Zr2Ni3Al5 in R3m | r2SCAN | volume 14.7 Å³ per atom
Mg3Pd3Zn2 in R3m | r²SCAN+rVV10 | volume 15.2 Å³ per atom
PbAu3O6 in C2/m | r2SCAN | volume 14.7 Å³ per atom
Hf4NbC5 in R-3m | PBEsol | volume 12.0 Å³ per atom
Nd(OH)2Br in P21/m | r2SCAN | volume 13.6 Å³ per atom
CuBe4Cd3Sn8P16 in I-4 | r2SCAN | volume 22.0 Å³ per atom
Hg12Cd11CrO24 in C2/m | r²SCANh | volume 16.0 Å³ per atom
Sr2MoO5 in P1 | HSE06 | volume 16.6 Å³ per atom